First-principles data

Neutral Sn on the Si site (SnSi) (next to 3 Si and 1 Sn) in monoclinic Si2 Sn1 [C2/m] (in the tin-rich limit, using a cell of 36 atoms) was studied in DFT (r2SCAN), where its formation enthalpy equals 0.33 eV. Within rev-vdW-DF2, neutral Ge on the Te site (GeTe) (next to 6 Ge) in trigonal Ge2 Sb1 Sc1 Te5 [P3m1] (36-atom supercell, elemental reference states) (remark: doubtful) is found to have a formation enthalpy of 1.62 eV.